{"compound": "B1 HfC", "system": "+1% uniaxial deformation along [110]", "method": "HSE", "remark": "without LO-TO splitting", "highest-frequency Γ mode without LO–TO splitting [cm^-1]": 428}
{"compound": "intermetallic Ti4IrAg", "space_group": "P4/mmm", "method": "HISS", "computed Eg [eV]": 0.00}
{"compound": "barium strontium tin oxide (BaSrSnO4)", "space_group": "Cmcm", "method": "LAK", "computed Eg [eV]": 3.84}
{"compound": "intermetallic MgNiZn", "space_group": "Imma", "system": "in the MgIrZn lattice", "method": "r²SCAN", "electron-phonon coupling strength λ": 0.259, "electronic mean free path at T = 300 K [nm]": 12.03}
{"compound": "calcium nickel oxide (CaNiO2)", "space_group": "Cmcm", "method": "GGA-PBEsol", "lowest zone-center optical phonon frequency (negative if imaginary) [cm^-1]": 98.75}
{"compound": "palladium nickel silicide (PdNiSi2)", "space_group": "P4/mmm", "method": "r²SCAN", "V/N [Å³ per atom]": 12.4}
{"compound": "Sn2WS5Se", "space_group": "P3m1", "method": "TASK", "computed Eg [eV]": 0.00}
{"compound": "magnesium silicide (Mg2Si)", "space_group": "Fm-3m", "system": "external pressure of 1.5 GPa", "method": "SG4", "lowest zone-center optical phonon frequency (negative if imaginary) [cm^-1]": 269.8}
{"compound": "Ba2SrSeO6", "space_group": "Fm-3m", "method": "TM", "V/N [Å³ per atom]": 14.7}
{"compound": "lanthanum zirconium copper antimonide (LaZrCu2Sb2)", "space_group": "P-3m1", "system": "in the LaZrPd2Sb2 lattice", "method": "r²SCAN", "ρλ along the c-axis [10⁻¹⁶ Ω m²]": 14.04}
{"compound": "InPO4", "space_group": "F-43m", "method": "vdW-DF2", "electron effective mass [m_e]": 0.46}
{"compound": "magnesium cadmium zinc sulfide (Mg2CdZnS4)", "space_group": "P-4m2", "method": "r²SCAN", "V/N [Å³ per atom]": 22.5}
{"compound": "In5Ga2P5As2", "space_group": "R3m", "system": "biaxially strained by -0.75% in the (0001) plane", "method": "r2SCAN+D3(BJ)-ATM", "V/N [Å³ per atom]": 24.4}
{"compound": "Al2B3N5", "space_group": "Imm2", "system": "biaxially strained by -2% in the (001) plane", "method": "r²SCAN", "V/N [Å³ per atom]": 7.4}
{"compound": "magnesium zirconium titanium oxide (MgZrTiO5)", "space_group": "Cmc21", "method": "mBEEF", "remark": "doubtful", "hole conductivity effective mass (directional harmonic mean) [m_e]": 1.253}
{"compound": "AlZn2SbSO5", "space_group": "P1", "method": "r²SCAN", "remark": "without LO-TO splitting", "highest-frequency Γ mode without LO–TO splitting [cm^-1]": 702}